ωB97M-V/SMD//B3LYP-D4 predicts that the TaO(OH)2-OTaO(OH)2 cluster model of Ta2O5 at the fourth transition state of its aqueous Ta-O bond cleavage by H3PO4 (6 further explicit waters, etchant at 1 mol/L, a path on which the metal first binds the new group; at this point: Ta-O breaks) has a Ta-O Wiberg bond order (bond to the leaving group) of 0.09, an intrinsic atomic orbital charge on the central Ta of 2.02 e and an intrinsic atomic orbital charge on the leaving O of -0.70 e.